DFT results

We ran r2SCAN meta-GGA on HfNb₂TiN₂ (space group No. 6) and found that its DOS near EF (about ±0.2 eV) is 0.379 states/eV per atom, its Drude ħω_p (rms average over x, y and z) is 2.880 eV and its direction-averaged ρλ is 21.90 10⁻¹⁶ Ω m². We ran HSE06 hybrid DFT on InAl₂P₂Sb (space group No. 8) and found that its theoretical VBM–CBM gap is 1.7 eV. When ZrNbZn6 (space group P4/mmm) is calculated with TPSS, the ΔHf is -0.2 eV per atom. When Cd2SnS2Te (space group P3m1) is calculated with vdW-DF-cx, the theoretical VBM–CBM gap is 0.3 eV. When BaPb₂O₃ (space group No. 71) is calculated with DFT-LDA (remark: without LO-TO splitting), the highest Γ-point phonon frequency is 320 cm^-1. When TaCuSe₂ (space group No. 186) is calculated with r2SCAN meta-GGA, the theoretical VBM–CBM gap is 0.0 eV. We ran PET-OMAD-S (machine-learned potential) on PtIn₂ (space group No. 225) (+2.4% (111) biaxial strain, out-of-plane dimension fixed) (remark: without LO-TO splitting) and found that its highest Γ-point phonon frequency is 125 cm^-1. We ran DFT (PBEsol) on Ba₂CaSrNb₂O₉ (space group No. 164) and found that its mean electronic dielectric constant ε∞ is 4.528, its n_avg (long-wavelength limit, mean over directions) is 2.128 and its birefringence n∥ − n⊥ relative to the optic axis is -0.114. We ran r²SCAN+SOC on TiTaNbRu₃ (space group No. 156) and found that its cell volume per atom is 15 Å³/atom. We ran TM on Cu2AgVTe4 (space group P-42m) and found that its ΔHf is -0.2 eV per atom. When MgTiZr2C (space group P4/mmm) is calculated with AM05, the cell volume per atom is 18 Å³/atom. We ran HSE06 hybrid DFT on FeIr₄ (space group No. 87) (remark: not the ground state) and found that its cell volume per atom is 14 Å³/atom. When CdI2-type silicon disulfide (under uniaxial strain of +0.5% in the [112̄0] direction) is calculated with rev-vdW-DF2, the strain energy per atom is 0.242 meV per atom and the axial stress under uniaxial loading (tensile positive) is 0.923 GPa. We ran r²SCAN+rVV10 on Ni₂AlGa (space group No. 123) (lattice parameters set to Pd₂AlGa values) and found that its magnetization M is 0.0 μB/atom. When Pt₁₀InSn (space group No. 12) is calculated with HSE06 hybrid DFT, the cell volume per atom is 16 Å³/atom. We ran DFT-LDA on Na2Mg2SbAs (space group P4/nmm) (2 + 2 superlattice) and found that its hole conductivity effective mass (directional harmonic mean) is 0.448 m_0. We ran r2SCAN meta-GGA on GaAl6Sb7 (space group I-4m2) and found that its length of lattice vector a is 4.373 Å, its lattice parameter c is 43.03 Å, its ρ_calc is 4.374 g/cm3 and its average nearest-neighbor distance is 2.672 Å. When MgTaNi2 (space group P4/mmm) is calculated with DFT (PBEsol), the cell volume per atom is 15 Å³/atom. When InAlSe₂ (space group No. 9) is calculated with PET-OMAD-S (machine-learned potential), the ΔHf is -0.6 eV per atom. We ran HSE06 hybrid DFT on Ir2Ni4In2BC (space group I4/mmm) and found that its theoretical VBM–CBM gap is 0.0 eV. When mercury selenide (space group No. 154) (uniaxial ε_[11̄00] = -2.25%, ε⊥ = 0) is calculated with DFT (PBEsol), the strain energy per atom is 2.018 meV per atom and the axial stress under uniaxial loading (tensile positive) is -1.183 GPa. We ran DFT-LDA on GaAl₂N₃ (space group No. 139) (+1.6% (001) biaxial strain, out-of-plane dimension fixed) and found that its strain energy per atom is 7.900 meV per atom and its mean in-plane stress σ∥ (positive = tensile) is 8.829 GPa. When LiNbRhGa (space group No. 216) is calculated with MS-B86bl, the ΔHf is -0.6 eV per atom. We ran DFT (PBEsol) on SrSnF₆ (space group No. 148) and found that its lowest zone-centre optic mode frequency (negative when imaginary) is 72.67 cm^-1, its mean electronic dielectric constant ε∞ is 2.457, its n_avg (long-wavelength limit, mean over directions) is 1.567 and its birefringence n∥ − n⊥ relative to the optic axis is 0.041.